Computed values

PET-OMat-S (machine-learned potential) run on In3Al5GaN9 in #157, mid pair finished: interaction energy of the pair (negative for attraction) = 0.004 eV
DFT-PBEsol run on Zn9Te8Cl in #160, well-separated dopants (remark: doubtful) finished: interaction energy of the pair (negative for attraction) = 0.131 eV
DFT-PBEsol run on Ga2B4GeP5 in #8, near pair (remark: doubtful) finished: interaction energy of the pair (negative for attraction) = -0.372 eV
DFT-PBEsol run on Ga2Al6SiN7 in #42, near pair finished: interaction energy of the pair (negative for attraction) = -3.976 eV